Computed values

Q: What does DFT (r2SCAN) give for a free-standing (100) nanofilm (thickness 0.19 nm) of Ir (space group Fm-3m, no. 225) (conduction along [001] at 300 K, thickness of 1 atomic plane) (remark: not checked against measurements; the relaxation wasn't fully converged; magnetic here, unlike the bulk, perhaps spuriously; functionals differ widely on its moments)?
A: The ballistic conductance per unit width G/W is 7.51 G₀/nm, the area-normalized ballistic conductance is 3.02 ×10¹⁵ S/m², the per-area ballistic conductance ratio (G/A)/(G/A)_bulk is 1.49, the conductivity ratio σ/σ_bulk assuming equal, constant relaxation times is 1.60 and the majority-spin fraction of the ballistic conductance is 33 %.

Q: What does RPBE on rescaled r2SCAN geometries give for a free-standing (110) nanofilm (thickness 1.21 nm) of NiAl (space group Pm-3m, no. 221) (6-atomic-layer slab, ordered H adsorption on the top side at a coverage of 8.6 × 10¹⁴ atoms/cm², conduction along [1-10] at 300 K) (remark: not checked against measurements)?
A: The ballistic conductance per unit width G/W is 11.0 G₀/nm, the area-normalized ballistic conductance is 0.687 ×10¹⁵ S/m², the per-area ballistic conductance ratio (G/A)/(G/A)_bulk is 0.689, the conductivity ratio σ/σ_bulk assuming equal, constant relaxation times is 0.541 and the G_bal/G_bal,clean along the same crystal direction is 0.788.

Task: estimate the DFT (r2SCAN) result for a free-standing (110) nanofilm (thickness 3.01 nm) of CoSi2 (space group Fm-3m, no. 225) (16-monolayer film, J ∥ [001], 300 K) (remark: not checked against measurements).
Answer: ballistic Landauer conductance per unit width at μ − EF = -0.2 eV 21.5 G₀/nm, ballistic Landauer conductance per unit width at μ − EF = -0.1 eV 21.4 G₀/nm, ballistic Landauer conductance per unit width at μ − EF = +0.1 eV 21.6 G₀/nm and ballistic Landauer conductance per unit width at μ − EF = +0.2 eV 21.3 G₀/nm

Task: estimate the RPBE on rescaled r2SCAN geometries result for a free-standing (112) nanofilm (thickness 1.8 nm) of TaAs (space group I4_1md, no. 109) (Ta-terminated upper face, dissimilar lower face, 16 atomic layers, I ∥ [1-10] at 300 K) (remark: not checked against measurements; functionals differ widely on its moments).
Answer: ballistic Landauer conductance per unit width at μ − EF = -0.2 eV 1.90 G₀/nm, ballistic Landauer conductance per unit width at μ − EF = -0.1 eV 2.38 G₀/nm, ballistic Landauer conductance per unit width at μ − EF = +0.1 eV 3.16 G₀/nm and ballistic Landauer conductance per unit width at μ − EF = +0.2 eV 2.98 G₀/nm

Task: estimate the PBEsol + non-self-consistent spin-orbit coupling on rescaled r2SCAN geometries result for a free-standing 0.77 nm thick (111) film of RhAl (space group Pm-3m) (9 atomic layers, both faces Al-terminated, 300 K, current along [1-21]) (remark: not checked against measurements).
Answer: ballistic Landauer conductance per unit width at μ − EF = -0.2 eV 6.02 G₀/nm, ballistic Landauer conductance per unit width at μ − EF = -0.1 eV 5.49 G₀/nm, ballistic Landauer conductance per unit width at μ − EF = +0.1 eV 5.77 G₀/nm and ballistic Landauer conductance per unit width at μ − EF = +0.2 eV 6.23 G₀/nm

Q: What does PBEsol + non-self-consistent spin-orbit coupling on rescaled r2SCAN geometries give for a free-standing (10-10) nanofilm (thickness 0.84 nm) of MoP (space group P-6m2, no. 187) (6 atomic layers thick, different top and bottom surfaces, ordered adsorption of N (9.7 atoms/nm²) on the P-terminated top only, conduction along [0001] at 300 K) (remark: not checked against measurements)?
A: The ballistic Landauer conductance per unit width at μ − EF = -0.2 eV is 7.01 G₀/nm, the ballistic Landauer conductance per unit width at μ − EF = -0.1 eV is 6.34 G₀/nm, the ballistic Landauer conductance per unit width at μ − EF = +0.1 eV is 7.34 G₀/nm and the ballistic Landauer conductance per unit width at μ − EF = +0.2 eV is 8.25 G₀/nm.

Q: What does DFT (r2SCAN) give for a free-standing (010) nanofilm (thickness 0.73 nm) of TiSi (space group Pnma, no. 62) (4-monolayer film, J ∥ [100], 300 K) (remark: not checked against measurements)?
A: The ballistic conductance per unit width G/W is 2.21 G₀/nm, the area-normalized ballistic conductance is 0.236 ×10¹⁵ S/m², the per-area ballistic conductance ratio (G/A)/(G/A)_bulk is 0.987 and the conductivity ratio σ/σ_bulk assuming equal, constant relaxation times is 0.605.

Q: What does RPBE on rescaled r2SCAN geometries give for a free-standing 1.37 nm thick (100) film of ZrN (space group Fm-3m) (6 atomic layers, 300 K, current along [001]) (remark: not checked against measurements)?
A: The ballistic conductance per unit width G/W is 15.0 G₀/nm, the area-normalized ballistic conductance is 0.841 ×10¹⁵ S/m², the per-area ballistic conductance ratio (G/A)/(G/A)_bulk is 0.816 and the conductivity ratio σ/σ_bulk assuming equal, constant relaxation times is 0.760.

Q: What does DFT (r2SCAN) give for a free-standing (110) nanofilm (thickness 0.41 nm) of RuSi (space group Pm-3m, no. 221) (2-monolayer film, J ∥ [001], 300 K) (remark: not checked against measurements)?
A: The ballistic Landauer conductance per unit width at μ − EF = -0.2 eV is 5.17 G₀/nm, the ballistic Landauer conductance per unit width at μ − EF = -0.1 eV is 5.03 G₀/nm, the ballistic Landauer conductance per unit width at μ − EF = +0.1 eV is 5.14 G₀/nm and the ballistic Landauer conductance per unit width at μ − EF = +0.2 eV is 5.05 G₀/nm.

Task: estimate the RPBE on rescaled r2SCAN geometries result for a free-standing (100) nanofilm (thickness 1.14 nm) of Rh (space group Fm-3m, no. 225) (6-atomic-layer slab, ordered F adsorption on the top side at a coverage of 6.9 × 10¹⁴ atoms/cm², conduction along [001] at 300 K) (remark: not checked against measurements).
Answer: ballistic Landauer conductance per unit width at μ − EF = -0.2 eV 21.9 G₀/nm, ballistic Landauer conductance per unit width at μ − EF = -0.1 eV 21.3 G₀/nm, ballistic Landauer conductance per unit width at μ − EF = +0.1 eV 20.1 G₀/nm and ballistic Landauer conductance per unit width at μ − EF = +0.2 eV 20.2 G₀/nm

Task: estimate the DFT (r2SCAN) result for a free-standing (111) nanofilm (thickness 0.78 nm) of RuAl (space group Pm-3m, no. 221) (conduction along [1-21] at 300 K, ordered array of 6.5 oxygen adatoms per nm² on the upper face of 9 atomic layers ending in aluminum on both sides) (remark: not checked against measurements).
Answer: ballistic Landauer conductance per unit width at μ − EF = -0.2 eV 5.19 G₀/nm, ballistic Landauer conductance per unit width at μ − EF = -0.1 eV 5.16 G₀/nm, ballistic Landauer conductance per unit width at μ − EF = +0.1 eV 5.44 G₀/nm and ballistic Landauer conductance per unit width at μ − EF = +0.2 eV 5.96 G₀/nm

Q: What does DFT (r2SCAN) give for a free-standing (100) nanofilm (thickness 1.1 nm) of Mo (space group Im-3m, no. 229) (7-monolayer film, J ∥ [011], 300 K) (remark: not checked against measurements; magnetic here, unlike the bulk, perhaps spuriously; functionals differ widely on its moments)?
A: The ballistic conductance per unit width G/W is 12.8 G₀/nm, the area-normalized ballistic conductance is 0.901 ×10¹⁵ S/m², the per-area ballistic conductance ratio (G/A)/(G/A)_bulk is 0.783, the conductivity ratio σ/σ_bulk assuming equal, constant relaxation times is 0.425 and the majority-spin fraction of the ballistic conductance is 57 %.

Q: What does PBEsol on rescaled r2SCAN geometries give for a free-standing 1.24 nm thick (111) film of Cu (space group Fm-3m) (6 atomic layers, with 9 H atoms/nm² adsorbed in an ordered layer on the top face, 300 K, current along [10-1]) (remark: not checked against measurements)?
A: The ballistic Landauer conductance per unit width at μ − EF = -0.2 eV is 12.2 G₀/nm, the ballistic Landauer conductance per unit width at μ − EF = -0.1 eV is 13.2 G₀/nm, the ballistic Landauer conductance per unit width at μ − EF = +0.1 eV is 13.0 G₀/nm and the ballistic Landauer conductance per unit width at μ − EF = +0.2 eV is 12.8 G₀/nm.

Task: estimate the DFT (r2SCAN) result for a free-standing 1.17 nm thick (10-10) film of Ru (space group P63/mmc) (10 atomic layers, both faces Ru-terminated and cut 0.78 Å above the next layer, 300 K, current along [1-210]) (remark: not checked against measurements; magnetic here, unlike the bulk, perhaps spuriously; functionals differ widely on its moments).
Answer: ballistic Landauer conductance per unit width at μ − EF = -0.2 eV 19.9 G₀/nm, ballistic Landauer conductance per unit width at μ − EF = -0.1 eV 20.6 G₀/nm, ballistic Landauer conductance per unit width at μ − EF = +0.1 eV 20.7 G₀/nm and ballistic Landauer conductance per unit width at μ − EF = +0.2 eV 20.3 G₀/nm

Task: estimate the DFT (r2SCAN) result for a free-standing (110) nanofilm (thickness 1.72 nm) of PtAl (space group P2_13, no. 198) (30 atomic planes, both surfaces ending in Al 0.65 Å above the adjacent Al/Pt plane as cut, [1-10] transport direction, at 300 K) (remark: not checked against measurements).
Answer: ballistic conductance per unit width G/W 8.19 G₀/nm, area-normalized ballistic conductance 0.368 ×10¹⁵ S/m², per-area ballistic conductance ratio (G/A)/(G/A)_bulk 1.88 and conductivity ratio σ/σ_bulk assuming equal, constant relaxation times 1.42

Task: estimate the PBEsol on rescaled r2SCAN geometries result for a free-standing (111) nanofilm (thickness 0.48 nm) of Au (space group Fm-3m, no. 225) (2-monolayer film, J ∥ [10-1], 300 K) (remark: not checked against measurements).
Answer: ballistic Landauer conductance per unit width at μ − EF = -0.2 eV 5.72 G₀/nm, ballistic Landauer conductance per unit width at μ − EF = -0.1 eV 6.08 G₀/nm, ballistic Landauer conductance per unit width at μ − EF = +0.1 eV 6.28 G₀/nm and ballistic Landauer conductance per unit width at μ − EF = +0.2 eV 6.09 G₀/nm